Simulation summary

formula; system; method; remark; result
the reaction Ru(dmpd)2* → Ru(CH3C(CH)CHC(CH2)CH3)(dmpd)* + H* on Ru(0001); dmpd: 2,4-dimethylpentadienyl; optB88-vdW//rev-vdW-DF2; this method puts whole depositions too far uphill; ΔrE for separately adsorbed species -3.06 eV
OH-terminated amorphous SiO2 (4.1 OH nm⁻²); "reaction [C2H3O2]* + AlMe3 → Me* + [C2H3O2]AlMe2 (AlMe3 = trimethylaluminium) at a full inhibitor layer of acetic acid (bound by AcOH + OH* → C2H3O2* + H2O; 3.4 per nm²), less one molecule per cell,, 1.45 nm² surface unit cell"; HSE06-D3(BJ)//r²SCAN+rVV10; "not checked against measurements; one patch of a glass that a learned potential made; the slab has a lower form"; "ΔE, separated reactants → adsorbed products -1.61 eV; ΔE_rxn (separated reactants → separated products) -1.04 eV"